Computed values

B1 MgO, hydrogen–boron complex (Hᵢ–B_Mg), charge +2, Cs symmetry, local vibrational mode: the highest of 7, mainly a stretch of O-H | r2SCAN | mode kinetic energy fraction on the defect H: 0.94 | fraction of the mode's kinetic energy on one O atom 0.97 Å from the defect H atom: 0.06 | angular deviation from ⟨100⟩ of the motion of the hydrogen atom in the defect: 14 deg
zinc-blende GaAs in F4̄3m, vacancy–boron complex (V_Ga–B_Ga), charge -3, Cs symmetry, local vibrational mode: the highest of 3 | r2SCAN | mode kinetic energy fraction on the defect B: 0.94 | fraction of the mode's kinetic energy on one As atom 2.14 Å from the defect B atom: 0.04 | angular deviation from ⟨110⟩ of the motion of the boron atom in the defect: 7 deg
diamond-cubic Ge in Fd-3m, interstitial H next to interstitial O, at the measured lattice, charge +1, C2 symmetry, local vibrational mode: the 2nd highest of 5, a bend or wag of H across its bond to O | r2SCAN | mode kinetic energy fraction on the defect H: 0.93 | mode kinetic energy fraction on the defect O: 0.06 | angular deviation from ⟨111⟩ of the motion of the hydrogen atom in the defect: 3 deg
4H-SiC in P6₃mc, nitrogen–carbon complex (N_C–C_Si), 4H polytype, charge +1, Cs symmetry, local vibrational mode: the 3rd highest of 3, mostly of atoms other than the defect's C and N, in a phonon gap | r2SCAN | modal kinetic energy fraction (one C at 1.54 Å from the defect C): 0.39 | fraction of the mode's kinetic energy on one C atom 1.53 Å from the defect C (larger fraction of 2 such atoms): 0.27 | fraction of the mode's kinetic energy on a C atom 1.53 Å from the defect C (smaller fraction of 2 such atoms): 0.03
m-HfO₂, silicon–carbon complex (Si_Hf–C_O), charge +4, at a 3-fold site of O, C1 symmetry, local vibrational mode: the highest of 3, mainly a stretch of O-C | r2SCAN | mode kinetic energy fraction on the defect C: 0.63 | fraction of the mode's kinetic energy on one O atom 1.26 Å from the defect C atom: 0.36
wurtzite GaN in P6₃mc, scandium–magnesium complex (Sc_Ga–Mg_Ga), charge -1, Cs symmetry, local vibrational mode: the 2nd highest of 3, in a phonon gap | r2SCAN | mode kinetic energy fraction on the defect Mg: 0.41 | fraction of the mode's kinetic energy on a nearby Ga atom (largest contribution among 3 such atoms): 0.09 | fractional contribution of a nearby gallium atom to the kinetic energy of the mode (2nd highest of 3 such contributions): 0.08 | fraction of the mode's kinetic energy on a nearby Ga atom (3rd largest contribution among 3 such atoms): 0.04 | kinetic energy distribution (KED) fraction for the more strongly contributing of 2 N atoms located 2.03 Å from the defect Mg: 0.03 | kinetic energy distribution (KED) fraction for the more weakly contributing of 2 N atoms located 2.03 Å from the defect Mg: 0.03
diamond cubic Si in Fd3̄m, carbon–carbon complex (Cᵢ–Cᵢ), charge -1, C2h symmetry, local vibrational mode: the 4th highest of 5 | r2SCAN | mode kinetic energy fraction on the defect C with the longer nearest-neighbor C–Si distance: 0.70 | fractional contribution to the mode kinetic energy from a Si neighbour 1.81 Å away from the C of the defect: 0.20 | fractional contribution to the mode kinetic energy from a Si neighbour 1.79 Å away from the C of the defect: 0.09 | angle of the motion from a ⟨100⟩ direction (for the defect's C with the longer distance to its nearest Si): 21 degrees
beta-Si₃N₄, hydrogen–magnesium complex (Hᵢ–Mg_Si), charge 0, Cs symmetry, local vibrational mode: the highest of 3 found about its light atoms, mainly a stretch of N-H | r2SCAN | mode kinetic energy fraction on the defect H: 0.94 | fraction of the mode's kinetic energy on one N atom 1.03 Å from the defect H atom: 0.06 | angle of the mode eigenvector to the crystallographic c axis at the defect's hydrogen atom: 90 deg
bixbyite In2O3 in Ia-3, Al on In's site next to C on O's site, charge +2, C1 symmetry, local vibrational mode: the 7th highest of 7, in a phonon gap | r2SCAN (remark: the structure may be metastable in r2SCAN) | mode kinetic energy fraction on the defect C: 0.03
alpha-Al₂O₃ in R3̄c, oxygen–carbon complex (Oᵢ–C_Al), charge +2, C1 symmetry, local vibrational mode: the 3rd highest of 5, shared by the defect's O and C | r2SCAN | mode kinetic energy fraction on the defect C: 0.60 | mode kinetic energy fraction on the defect O: 0.20 | fraction of the mode's kinetic energy on one O atom 1.40 Å from the defect C atom: 0.04 | mode kinetic energy fraction on O at 1.43 Å from the defect's O: 0.03 | angle of the mode eigenvector to the crystallographic c axis at the defect's carbon atom: 48 deg
α-quartz SiO₂ in P3₂21, magnesium–boron complex (Mg_Si–B_Si), charge 0, C1 symmetry, local vibrational mode: the highest of 4 | r2SCAN | mode kinetic energy fraction on the defect B: 0.56 | kinetic energy distribution (KED) fraction for the more strongly contributing of 2 O atoms located 1.36 Å from the defect B: 0.22 | kinetic energy distribution (KED) fraction for the more weakly contributing of 2 O atoms located 1.36 Å from the defect B: 0.12 | angle of the mode eigenvector to the crystallographic c axis at the defect's boron atom: 55 deg
monoclinic ZrO2 in P21/c, Sc on Zr's site next to interstitial H, charge 0, C1 symmetry, local vibrational mode: the 3rd highest of 3, a bend or wag of H across its bond to O | r2SCAN (remark: may lie within the host's longitudinal optical band) | mode kinetic energy fraction on the defect H: 0.81 | fraction of the mode's kinetic energy on one O atom 0.98 Å from the defect H atom: 0.05
InGaZnO₄ in P2/m, hydrogen–vacancy complex (Hᵢ–V_Zn), Ga and Zn ordered in rows, charge -1, Cs symmetry, local vibrational mode: the 3rd highest of 3, a bend or wag of H across its bond to O | r2SCAN | mode kinetic energy fraction on the defect H: 0.80 | fraction of the mode's kinetic energy on one O atom 0.98 Å from the defect H atom: 0.09
2H-AlN, hydrogen–scandium complex (Hᵢ–Sc_Al), charge -1, Cs symmetry, local vibrational mode: the highest of 3, mainly a stretch of Sc-H | r2SCAN | mode kinetic energy fraction on the defect H: 0.98 | angle of the mode eigenvector to the crystallographic c axis at the defect's hydrogen atom: 82 deg
C in Fd-3m, interstitial H, charge 0, D3d symmetry, local vibrational mode: the only one | r2SCAN | mode kinetic energy fraction on the defect H: 0.98 | angular deviation from ⟨111⟩ of the motion of the hydrogen atom in the defect: 0 deg
2H-WS2 in P63/mmc, vacancy of S next to interstitial H, 2H polytype, at the measured lattice, charge +1, C3v symmetry, local vibrational mode: the 2nd highest of 2, 2-fold degenerate | r2SCAN | mode kinetic energy fraction on the defect H: 0.99